Ag2CdGeTe3Se (Cm), Sb on Ge's site | r²SCAN+rVV10 with HSE06 band edges | unpaired electron count at charge +1 0.00 | unpaired electron count at charge 0 1 | unpaired electron count at charge -1 0.00
sulvanite Cu3VS4 (P-43m), Cu vacancy | r²SCAN with HSE06 band edges | unpaired electron count at charge 0 1 | unpaired electron count at charge -1 0.00
krieselite (Al₂F₂GeO₄), F-on-O antisite defect (FO), Wyckoff position 4c at (0.03, 0.25, 0.28) | r²SCAN with HSE06 band edges | unpaired electron count at charge +1 0.00 | unpaired electron count at charge 0 1 | unpaired electron count at charge -1 0.00
GaLa₃O₆ (No. 36), vacant O site (VO), 8b site (0.16, 0.01, 0.27) | r²SCAN with HSE06 band edges (remark: further charges may be stable) | unpaired electron count at charge +2 0.00 | unpaired electron count at charge +1 1 | unpaired electron count at charge 0 0.00